r2SCAN+rVV10 on rev-vdW-DF2 geometries predicts that an ordered monolayer of the alkyne C6H10 (R-C≡CH → RCC* + ½ H2, R = butyl) on pristine (100) face of TiN (3.74 molecules per nm², 1 per cell) (remark: this kind of calculation missed its lab check; such changes were mostly too negative) has a work function change upon coating of 0.58 eV.

DFT (r2SCAN) gives a Ge dangling bond (backed by two Si and one Ge) with added F near the interface of SiO2 on relaxed Si0.25Ge0.75(001) (1.4 Å into the Si0.25Ge0.75 from interface 1) (remark: one site in one model; the site was built around H, so may be tight; a lower structure may be missing; not checked against measurements) a binding energy of F relative to a free F atom (positive if bound), charge state 0 before and after binding of 4.75 eV, a binding energy with respect to free atomic fluorine (positive if favorable) for a Fermi level at the Si0.25Ge0.75 valence band edge of 4.75 eV, a F binding energy Eb (free-atom reference, positive if bound, EF at Si0.25Ge0.75 midgap) of 4.75 eV and an E_bind(F) (isolated-atom reference, exothermic positive, EF = E_CBM of Si0.25Ge0.75) of 4.56 eV.

ωB97M-V//ωB97X-D3(BJ) predicts that the gas-phase dissociative electron attachment e⁻ + SiMe3(NCO) → SiMe3⁻ + NCO (remark: not checked against measurements) has a thermochemical onset at 0 K of 4.50 eV.

ωB97X-D3(BJ) predicts that an intermediate in the gas-phase ligand-exchange reaction MoBr4 + AlCl3 → MoBr3Cl + AlBrCl2 (triplet, with both the old and the new bonds) has a molar entropy at 298 K and 1 bar referenced to the isolated reactants of -156.9 J/(mol K), a total Hirshfeld charge of the reactant 1 fragment of 0.15 e and an α minus β electron population on the first reactant's atoms of 1.94.

r2SCAN with HSE06 band edges gives a Ru-on-B substitution in cubic boron nitride (remark: a charge may not be stable) a highest stable defect charge state of 2 e and a q_min (lowest stable charge state) of -2 e.

r2SCAN on r2SCAN+rVV10 geometries predicts that a surface Ru atom (bonded to 6 Al and 4 Ru, and to C and Ru of the adsorbate; 0.1 Å above the adsorbate-free surface's top heavy atom) beside reacted RuCp2 (split into C10H9Ru (on Al and Ru) and H (on Ru)) on bare, unpassivated (110) RuAl (coverage 1.00 per nm²) (remark: other products may be lower) has a ground-state QTAIM charge of Ru of -1.48 e and a Bader charge on Ru in the core-hole state, including the charge of the hole of -1.34 e.

r2SCAN+rVV10 gives Ba-alloyed SrTiO3 perovskite with 7 Ba on the Sr sublattice per 8 formula units (one quasi-random cell, stress-free, space group R3m) (remark: not checked against measurements) a Sr effective coordination number of 11.7, a maximum Sr displacement from the ideal position of 0.13 Å, an average Ti bond length of 1.954 Å, a d_min of Ti bonds of 1.875 Å, a Ti effective coordination number of 5.3 and a maximum Ti displacement from the ideal position of 0.19 Å.

DFT (r2SCAN) gives Cu self-diffusion along the Σ3 (112)[1-10] symmetric tilt grain boundary in fcc Cu (remark: this method missed its lab check) an Em(V_Cu) along [1-10] of 0.37 eV, an Em(V_Cu) along [11-1] of 0.67 eV, an activation energy for Cu self-interstitial migration along [1-10] of 0.39 eV and an activation energy for Cu self-interstitial migration along [11-1] of 0.39 eV.

binary-encounter-Bethe (BEB) theory on Hartree-Fock orbitals with an ωB97M-V threshold gives gaseous SiH3(OMe) (name: methoxysilane) (remark: not checked against measurements) a total electron impact ionisation cross-section at 100 eV of 8.01 Å², a total electron impact ionisation cross-section at 200 eV of 6.40 Å², a total electron impact ionisation cross-section at 500 eV of 3.77 Å² and a total electron impact ionisation cross-section at 1000 eV of 2.28 Å².

r2SCAN+rVV10 gives a C atom (bonded to 3 H and Al; one of 2 alike) of intact adsorbed AlMe2F on α-cristobalite SiO2 (101) with silanol number αOH = 4.9 nm⁻² (single silanols) (coverage 0.61 per nm²) a distance from C to its nearest bonded H neighbour of 1.09 Å, a longest C–H bond length of 1.10 Å, a length of the C–Al bond of 1.95 Å and a z coordinate relative to the highest non-hydrogen atom of the slab without adsorbate of 1.5 Å.

ωB97X-D3(BJ) gives gaseous SnMe3(SiMe3)⁺ (doublet, cation of: trimethyl(trimethylsilyl)tin) a Hirshfeld partial charge on tin of 0.56 e, a net charge on each methyl ligand from Hirshfeld population analysis of -0.01 e, a Hirshfeld charge on the trimethylsilyl ligand of 0.49 e, a Hirshfeld spin density on Sn of 0.32, a Hirshfeld spin population of each methyl group bound to the central atom of 0.05 and a Hirshfeld spin population on the trimethylsilyl ligand of 0.52.

HSE06 on r2SCAN geometries predicts that interstitial In in amorphous Si2N2O (Fermi level at mid-gap) (remark: not checked against measurements; a learned potential made the glass) has a most stable charge state of 1 e.

binary-encounter-Bethe (BEB) theory on Hartree-Fock orbitals with an ωB97M-V threshold predicts that gaseous AlMeI (name: iodo(methyl)aluminium) (remark: not checked against measurements) has a total electron impact ionisation cross-section at 8 eV of 0.116 Å², a total electron impact ionisation cross-section at 10 eV of 0.547 Å², a total electron impact ionisation cross-section at 12 eV of 1.73 Å², a total electron impact ionisation cross-section at 15 eV of 3.69 Å², a total electron impact ionisation cross-section at 20 eV of 6.73 Å² and a total electron impact ionisation cross-section at 30 eV of 10.0 Å².

DFT (PBEsol) predicts that polar orthorhombic HfO2 containing Zr on 25% of the cation sites in a planar arrangement, adjacent cation planes normal to the b axis being filled in turn (stress-free, Hf24Zr8O64 cell, uniform polarization reversal through the tetragonal structure) (remark: not checked against measurements) has a ferroelectric switching barrier of 69.4 meV per formula unit, an energy difference between the reversed and initial states at fixed dopant positions of -0.1 meV per formula unit and a Psp (half the switching charge along c) of 54.5 μC cm⁻².

RPBE//rev-vdW-DF2 gives the platinum silicide(201) surface [Pnma, #62] (outer planes as cut: Pt/Si/Pt/Pt at depths of 0.0/0.2/0.3/1.3 Å, axes: 5.7 × 3.6 × 6.0 Å) (remark: not checked against measurements) a specific surface energy (at mid-range chemical potentials) of 1.43 J m⁻².

r2SCAN+rVV10 predicts that the band of the antisymmetric deformation of CH3 bonded to C (6 modes per cell) at the reacting site after the step AsH2C(CH3)3(g) → AsHC(CH3)3* + H* (at two bonded surface atoms (bare Al and bare As)) on clean AlAs(110) (1.4 nm² cell) (remark: the product may have lower forms) has an intensity-weighted ⟨ν̃_harm⟩ of 1479 cm⁻¹ and a harmonic frequency with H replaced by D of 1062 cm⁻¹.